{"formula": "NbN", "sg": "P-6m2", "case": "Cd migration by the vacancy mechanism, on Nb's site, paired with a vacancy of Nb", "xc": "optB86b-vdW on r2SCAN geometries", "remark": "not checked against measurements; activation energies built on it missed their lab check", "in-plane migration barrier, (001) plane [eV]": 3.06, "upper bound on the 3D migration barrier [eV]": 3.57, "highest saddle-point energy for solute jumps, relative to the most stable solute–vacancy pair [eV]": 1.34}
{"formula": "ruthenium monosilicide", "sg": "Pm-3m, No. 221", "case": "platinum interstitial migration", "xc": "optB86b-vdW on r2SCAN geometries", "remark": "not checked against measurements", "3D migration barrier [eV]": 0.59, "highest saddle-point energy along the Pt diffusion path relative to bulk Pt [eV]": 7.76, "relative energy of the true interstitial configuration, referenced to the most stable configuration with the atom on a host site [eV]": 0.39, "Em for the direct interstitial mechanism, solute never residing on a host site [eV]": 0.20}
{"formula": "alpha-quartz germanium dioxide", "sg": "P3121, No. 152", "case": "aluminum interstitial migration, path: the lowest for long-range travel, charge +1", "xc": "r²SCAN", "remark": "not checked against measurements", "migration energy barrier [eV]": 2.56, "pressure derivative of the migration barrier, dE_m/dP [Å³]": -30.7, "biaxial strain sensitivity of the activation energy for migration, (001) plane, tension positive [meV/%]": 122, "min. dE_m/dε over orientations (uniaxial stress ∥ [100], tensile ε > 0) [meV/%]": 8, "highest change in migration barrier per unit tensile strain over all orientations, uniaxial stress along [100] [meV/%]": 81}
{"formula": "Ni2Al3", "sg": "P-3m1, No. 164", "case": "cobalt diffusion by exchange with a vacancy, substitutional on the Ni site, paired with V_Ni", "xc": "r²SCAN", "remark": "not checked against measurements; activation energies built on it missed their lab check", "in-plane migration barrier, (001) plane [eV]": 2.67, "upper bound on the 3D migration barrier [eV]": 2.73, "highest saddle-point energy for solute jumps, relative to the most stable solute–vacancy pair [eV]": 2.67}
{"formula": "V2AlC", "sg": "P63/mmc", "case": "Ni migration by the vacancy mechanism, on Al's site, paired with a vacancy of Al", "xc": "RPBE on r2SCAN geometries", "remark": "not checked against measurements; activation energies built on it missed their lab check", "in-plane migration barrier, (001) plane [eV]": 0.79, "highest saddle-point energy for solute jumps, relative to the most stable solute–vacancy pair [eV]": 0.79}
{"formula": "IrO2", "sg": "P42/mnm", "case": "Sn migration by the interstitial mechanism", "xc": "r²SCAN", "remark": "not checked against measurements", "diffusion barrier along [001] [eV]": 0.89, "3D migration barrier [eV]": 1.94, "highest saddle-point energy along the Sn diffusion path relative to bulk Sn [eV]": 4.96, "relative energy of the true interstitial configuration, referenced to the most stable configuration with the atom on a host site [eV]": 0.19, "Em for the direct interstitial mechanism, solute never residing on a host site [eV]": 0.70}
{"formula": "ditungsten carbide", "sg": "P-31m, No. 162", "case": "rhodium interstitial migration", "xc": "r²SCAN", "remark": "not checked against measurements", "in-plane migration barrier, (001) plane [eV]": 1.54, "3D migration barrier [eV]": 2.48, "highest saddle-point energy along the Rh diffusion path relative to bulk Rh [eV]": 5.50}
{"formula": "diffusion of the interstitial O along the coincidence interface of NiAl(110) with two sheets of graphene", "case": "9:20 coincidence cell, 30° rotation, graphene strained 0.8% and -1.2%", "xc": "r2SCAN+rVV10", "remark": "the same calculation in r2SCAN missed its lab check; an idealized interface", "diffusion barrier along [001] [eV]": 0.97, "diffusion barrier along [1-10] [eV]": 0.96, "minimum migration barrier over directions, relative to the bulk value [eV]": 0.90, "migration barrier in the easiest direction minus the bulk's, plus the segregation energy [eV]": -1.73}